According to r2SCAN meta-GGA, orthorhombic PbSnSSe [Pmm2] (sheared by +1.5% between the [010] and [100] axes) has an elastic strain energy of 0.307 meV atom⁻¹ and a τ_shear of 0.245 GPa.

At the DFT (PBE) level, orthorhombic LuGaPAs [Pmm2] (+0.8% isotropic strain within the (010) plane) shows an elastic strain energy of 1.137 meV atom⁻¹ and a ⟨σ∥⟩ (tension positive) of 0.838 GPa.

According to DFT (PBEsol), tetragonal Cu2ZnSnS4 [I-4] (-0.8% isotropic strain within the (001) plane) has an elastic strain energy of 0.766 meV atom⁻¹ and a ⟨σ∥⟩ (tension positive) of -0.699 GPa.

According to PET-OMAD-S (machine-learned potential), hexagonal close-packed Ti (uniaxial strain ∥ [0001]: +2.25%) has an elastic strain energy of 3.613 meV atom⁻¹ and a uniaxial stress (+ tensile, − compressive) of 2.952 GPa.

According to DFT (PBE), a 2D sheet of HfNBr (in-plane strain: +3%, biaxial) has an elastic strain energy of 23.38 meV atom⁻¹ and a mean in-plane 2D stress (positive = tensile) of 4.912 N/m.

According to PET-OMat-S (machine-learned potential), perovskite KMgF3 (uniaxial strain ∥ [110]: +3%) has an elastic strain energy of 3.761 meV atom⁻¹ and a uniaxial stress (+ tensile, − compressive) of 2.990 GPa.

At the rigid-ion Morse (force field) level, tetragonal SrTiO3 (uniaxial strain ∥ [001]: +1.5%) (remark: doubtful) shows an elastic strain energy of 1.358 meV atom⁻¹ and a uniaxial stress (+ tensile, − compressive) of 2.389 GPa.

According to DFT (PBE), hexagonal ScInN2 [P-6m2] (uniaxial strain ∥ [0001]: +2.4%) has an elastic strain energy of 3.709 meV atom⁻¹ and a uniaxial stress (+ tensile, − compressive) of 3.469 GPa.

According to rev-vdW-DF2, YGe2SbTe5 [P3m1] (+0.75% biaxial strain in the (0001) plane) has an elastic strain energy of 0.773 meV atom⁻¹ and a ⟨σ∥⟩ (tension positive) of 0.567 GPa.

According to DFT (PBE), tetragonal NaLaTi2O6 [I-42m] (-1.2% isotropic strain within the (100) plane) has an elastic strain energy of 3.971 meV atom⁻¹ and a ⟨σ∥⟩ (tension positive) of -4.300 GPa.

At the r2SCAN meta-GGA level, orthorhombic SnGeSi6 [Amm2] (uniaxial strain ∥ [010]: -0.8%) shows an elastic strain energy of 0.682 meV atom⁻¹ and a uniaxial stress (+ tensile, − compressive) of -1.217 GPa.

At the SevenNet-l3i5 (machine-learned potential) level, rhombohedral Ge3Sn [R3m] (uniaxial strain ∥ [11-20]: +1.5%) shows an elastic strain energy of 0.945 meV atom⁻¹ and a uniaxial stress (+ tensile, − compressive) of 0.757 GPa.

At the PET-OMat-S (machine-learned potential) level, Ba2LaNbO6 [C2/m] (+0.75% biaxial strain in the (010) plane) shows an elastic strain energy of 1.209 meV atom⁻¹ and a ⟨σ∥⟩ (tension positive) of 1.520 GPa.

At the r2SCAN meta-GGA level, cubic InF3 [Pm-3m] (-2.4% isotropic strain within the (001) plane) shows an elastic strain energy of 19.71 meV atom⁻¹ and a ⟨σ∥⟩ (tension positive) of -7.254 GPa.

According to MACE-MPA-0+D3(BJ) (machine-learned potential), monoclinic LiScTe4 [P21/c] (sheared by +1.5% between the [010] and [001] axes) has an elastic strain energy of 0.292 meV atom⁻¹ and a τ_shear of 0.228 GPa.

At the SevenNet-0 (machine-learned potential) level, a 2D sheet of MnFeTe2 (+1% in-plane uniaxial strain perpendicular to the shortest lattice vector) shows an elastic strain energy of 0.443 meV atom⁻¹ and a σ2D (uniaxial, tensile positive) of 0.405 N/m.

According to SevenNet-0 (machine-learned potential), rhombohedral In3AlO6 [R3] (uniaxial strain ∥ [1-100]: +0.75%) has an elastic strain energy of 0.387 meV atom⁻¹ and a uniaxial stress (+ tensile, − compressive) of 1.373 GPa.

According to r2SCAN meta-GGA, tetragonal ZrSiO4 [P4/nbm] (sheared by +3% between the [100] and [001] axes) has an elastic strain energy of 3.404 meV atom⁻¹ and a τ_shear of 3.699 GPa.

According to PET-OMat-S (machine-learned potential), orthorhombic GdPt2AgZn2 [Imm2] (-2.4% isotropic strain within the (001) plane) has an elastic strain energy of 11.52 meV atom⁻¹ and a ⟨σ∥⟩ (tension positive) of -4.617 GPa.

According to revTPSS, rhombohedral In3GaS6 [R3] (biaxially strained by +3% in the (0001) plane, cell otherwise fixed) has an elastic strain energy of 21.40 meV atom⁻¹ and a ⟨σ∥⟩ (tension positive) of 5.264 GPa.

According to r2SCAN meta-GGA, rhombohedral NaNbO3 [R3m] (biaxially strained by +1.5% in the (0001) plane, cell otherwise fixed) has an elastic strain energy of 6.079 meV atom⁻¹ and a ⟨σ∥⟩ (tension positive) of 4.961 GPa.

According to PET-OMAD-S (machine-learned potential), orthorhombic AgLiS [Cmcm] (-1% isotropic strain within the (010) plane) has an elastic strain energy of 0.470 meV atom⁻¹ and a ⟨σ∥⟩ (tension positive) of -0.428 GPa.

According to MEAM (force field), cubic Co3Mn [Pm-3m] (+1% isotropic strain within the (001) plane) has an elastic strain energy of 1.558 meV atom⁻¹ and a ⟨σ∥⟩ (tension positive) of 2.198 GPa.

According to DFT-LDA, 2H-MoTe2 [P63/mmc] (uniaxial strain ∥ [11-20]: +1.5%) has an elastic strain energy of 2.065 meV atom⁻¹ and a uniaxial stress (+ tensile, − compressive) of 1.788 GPa.

At the CHGNet 0.3.0 (machine-learned potential) level, rock-salt ZnO [Fm-3m] (sheared by +1.5% between the [110] and [001] axes) shows an elastic strain energy of 0.472 meV atom⁻¹ and a τ_shear of 0.950 GPa.

According to PET-OMAD-S (machine-learned potential), monoclinic ZrTi3Si4 [Pm] (uniaxial strain ∥ [100]: -2.4%) has an elastic strain energy of 7.638 meV atom⁻¹ and a uniaxial stress (+ tensile, − compressive) of -6.756 GPa.

At the rigid-ion Morse (force field) level, orthorhombic Ba4SrZr5O15 [Cmmm] (+0.75% isotropic strain within the (001) plane) shows an elastic strain energy of 2.148 meV atom⁻¹ and a ⟨σ∥⟩ (tension positive) of 3.050 GPa.

At the PET-OMat-S (machine-learned potential) level, β-TaNO [P21/c] (+1.6% biaxial strain in the (010) plane) shows an elastic strain energy of 7.689 meV atom⁻¹ and a ⟨σ∥⟩ (tension positive) of 7.062 GPa.

According to MACE-MPA-0+D3(BJ) (machine-learned potential), trigonal MgZn3S4 [P3m1] (biaxially strained by +3% in the (0001) plane, cell otherwise fixed) has an elastic strain energy of 17.90 meV atom⁻¹ and a ⟨σ∥⟩ (tension positive) of 4.413 GPa.

According to PET-OMAD-S (machine-learned potential), tetragonal BaTe2 [I4/mcm] (biaxially strained by +2% in the (001) plane, cell otherwise fixed) has an elastic strain energy of 6.801 meV atom⁻¹ and a ⟨σ∥⟩ (tension positive) of 1.383 GPa.

At the DFT (PBE) level, tetragonal GeScSbTe4 [I-4m2] (uniaxial strain ∥ [001]: +0.75%) shows an elastic strain energy of 0.481 meV atom⁻¹ and a uniaxial stress (+ tensile, − compressive) of 0.692 GPa.

According to DFT (PBE), orthorhombic CdHgZnSe3 [Imm2] (uniaxial strain ∥ [100]: -1.5%) has an elastic strain energy of 1.083 meV atom⁻¹ and a uniaxial stress (+ tensile, − compressive) of -0.695 GPa.